Simulation summary

We ran GLLB-SC on V2MoO8 in Cmm2 and found that its hole mass (harmonic mean over directions) is 2.154 m_e.
When Li$_{3}$PO$_{4}$ in I$\bar{4}$2m is calculated with DFT (PBEsol) (remark: doubtful), the hole mass (harmonic mean over directions) is 6.821 m_e.
We ran r2SCAN+D3(BJ) on CH$_{2}$Br$_{2}$ in C2/c (remark: doubtful) and found that its hole mass (harmonic mean over directions) is 3.428 m_e.
We ran TASK on Al$_{5}$N$_{3}$As$_{2}$ in C2 (remark: doubtful) and found that its hole mass (harmonic mean over directions) is 1.578 m_e.
When YTaN2O in Pmc21 (at 5 GPa) is calculated with r2SCAN meta-GGA, the hole mass (harmonic mean over directions) is 1.139 m_e.
We ran HLE17 on C$_{2}$H$_{6}$Hg in P2$_{1}$/c (at 1 GPa) (remark: doubtful) and found that its hole mass (harmonic mean over directions) is 2.327 m_e.
We ran GAM on N$_{2}$O in Pnma (at 2 GPa) (remark: doubtful) and found that its hole mass (harmonic mean over directions) is 4.886 m_e.
When Ba3MgTa2O9 in P-3m1 is calculated with DFT (PBEsol) (remark: doubtful), the hole mass (harmonic mean over directions) is 1.261 m_e.